Calculated properties

- BaPtGeO$_6$ in No. 149: r2SCAN antiferromagnetic-to-paramagnetic transition temperature 69 K, mean-field ordering temperature 93 K, Curie-Weiss temperature θ$_{CW}$ 66 K, spin wave (SW) bandwidth W$_{SW}$ 34 meV, maximum spin-wave velocity 5.1 km/s, minimum magnon velocity v$_{min}$ 3.1 km/s
- C8H5Mn2NO8 in P-1: r2SCAN+rVV10 antiferromagnetic-to-paramagnetic transition temperature 9.9 K, mean-field ordering temperature 35 K, Curie-Weiss temperature θ$_{CW}$ -40 K